Calculated properties

At the r²SCAN level, Zr<sub>5</sub>NbPt<sub>2</sub> (P-4m2, No. 115) (remark: doubtful) shows an energy of mixing from Nb3Pt and Zr3Pt in the Pm-3n structure of -3.280 meV/atom.